Calculated properties

compound  theory  reactant Pt-F distance to the leaving group [Å]  total Wiberg-Mayer bond order to the dissociating ligand  relaxed bond stiffness (inverse compliance) of the bond being cleaved [N/m]  Q<sub>Bader</sub>(L), L = leaving ligand, reactant geometry [e]  D<sub>e</sub> (frozen fragment geometries) [kJ/mol]
gas-phase reaction PtF5 → PtF4 + F  PBE0-D3(BJ)  1.855  0.60  479  -0.49  320
gas-phase reaction PtF3 → PtF2 + F  PBE0-D3(BJ)  1.867  0.77  441  -0.46  218